Calculations on a surface N atom (bonded to 3 Ga, and to C of the adsorbate; 0.1 Å above the adsorbate-free surface's top heavy atom) beside intact adsorbed hexafluoroacetylacetone (enol) on bare (10-10) face of GaN (1.01 nm⁻² coverage) with r²SCAN on r²SCAN+rVV10 geometries (remark: at best metastable, as a reacted form is lower) yield an initial-state Bader charge of N (no core hole) of -1.39 e and a Bader atomic charge q(N) in the core-hole final state, hole charge counted of -1.23 e.